NiZnYGe₂ [I4̄m2, #119] by DFT (PBEsol) (remark: without LO-TO splitting) => highest zone-center phonon frequency 267 cm-1
ZnIrCrTi [F4̄3m, #216] by MACE-MPA-0 (machine-learned potential) (remark: without LO-TO splitting) => highest zone-center phonon frequency 240 cm-1
PdScP [P6̄2m, #189] by DFT (PBEsol) (remark: without LO-TO splitting) => highest zone-center phonon frequency 340 cm-1
IrLaGe [P2₁3, #198] by DFT (PBEsol) (remark: without LO-TO splitting) => highest zone-center phonon frequency 270 cm-1
NiPdPtMo [P4mm, #99] by PET-OMat-S (machine-learned potential) (remark: without LO-TO splitting) => highest zone-center phonon frequency 250 cm-1
Ti6CoSe2 [P-62m] by DFT (PBEsol) (remark: without LO-TO splitting) => highest zone-center phonon frequency 319 cm-1
Sn₂Au₂Pd [C2/c, #15] by DFT (PBEsol) (remark: without LO-TO splitting) => highest zone-center phonon frequency 159 cm-1
ZrScSr₂O₆ [P2₁/c, #14] by MACE-MPA-0 (machine-learned potential) (remark: without LO-TO splitting) => highest zone-center phonon frequency 673 cm-1
W₂ZrHfC₄ [C2/m, #12] by PET-MAD-S 1.6 (machine-learned potential) (remark: without LO-TO splitting) => highest zone-center phonon frequency 711 cm-1
AuMg₂Ba [Cmcm, #63] by DFT (PBEsol) (remark: without LO-TO splitting) => highest zone-center phonon frequency 230 cm-1
GaFe₆ [R3̄m, #166] by MACE-MPA-0 (machine-learned potential) (remark: without LO-TO splitting) => highest zone-center phonon frequency 247 cm-1
Ca2Ti2SnO8 [C2/m] by rigid-ion Morse (force field) (remark: without LO-TO splitting) => highest zone-center phonon frequency 790 cm-1
Y2Fe3Al [P63/mmc] by MACE-MPA-0 (machine-learned potential) (remark: without LO-TO splitting) => highest zone-center phonon frequency 273 cm-1
CuAuYSi₂ [I4̄m2, #119] by PET-OMAD-S (machine-learned potential) (remark: without LO-TO splitting) => highest zone-center phonon frequency 480 cm-1
V₃TiC₂P₂ [P3m1, #156] by PET-MAD-S 1.6 (machine-learned potential) (remark: without LO-TO splitting) => highest zone-center phonon frequency 620 cm-1
In₆Mg₅Sr [Cmmm, #65] by DFT (PBEsol) (remark: without LO-TO splitting) => highest zone-center phonon frequency 202 cm-1
AlMo₃V₃ [P1̄, #2] by MACE-MPA-0 (machine-learned potential) (remark: without LO-TO splitting) => highest zone-center phonon frequency 346 cm-1
PbMgSSe [P6̄m2, #187] by SevenNet-0 (machine-learned potential) (remark: without LO-TO splitting) => highest zone-center phonon frequency 308 cm-1
Al₅Ag₂Ni [R3m, #160] by DFT (PBEsol) (remark: without LO-TO splitting) => highest zone-center phonon frequency 353 cm-1
Ag2HgSiS3Te [Cm] by PET-MAD-S 1.6 (machine-learned potential) (remark: without LO-TO splitting) => highest zone-center phonon frequency 487 cm-1
Zn₂Cd₃Se₂Te₃ [Imm2, #44] by Stillinger-Weber (force field) (remark: without LO-TO splitting) => highest zone-center phonon frequency 305 cm-1
Al₅Fe [Pmma, #51] by MACE-MPA-0 (machine-learned potential) (remark: without LO-TO splitting) => highest zone-center phonon frequency 363 cm-1
PdSr₂Ba [Cmcm, #63] by DFT (PBEsol) (remark: without LO-TO splitting) => highest zone-center phonon frequency 123 cm-1
NbRh2Al3 [P4/mmm] by PET-OMat-S (machine-learned potential) (remark: without LO-TO splitting) => highest zone-center phonon frequency 373 cm-1